DFT results

- In2GeSiO7 in C2/m, C2/m order with 0% unlike pairs: PBE calculated Eg 2.03 eV